formula  symmetry  system  method  average volume per atom [Å3/atom]
ordered Ta₀.₁₂₅Nb₀.₈₇₅C  P2/m, no. 10  +2% biaxial strain in the (001) plane  DFT-PBEsol  11.3